Within HSE06, La₂FeGaC in #123 is found to have a density of states within about 0.2 eV of the Fermi level of 0.531 states/eV per atom, a spin polarisation near the Fermi level of -2.93 % and a largest spin moment on one atom of 2.845 μB.
Pb₂MgZn₃S₆ in #6 was studied in PET-OMat-S (machine-learned potential), where its bulk modulus equals 51 GPa.
Within LDA, L12 TiRh₃ (sheared by +3.6% between the [110] and [001] axes) is found to have a density of states within about 0.2 eV of the Fermi level of 0.907 states/eV per atom, a mean Fermi velocity of 4.112 10⁵ m/s, an energy relative to the unstrained cell of 11.04 meV/atom and a shear stress of 7.169 GPa.
PtCo₃Si₈ in #65 was studied in GFN1-xTB (tight binding), where its volume equals 14.6 Å³/atom.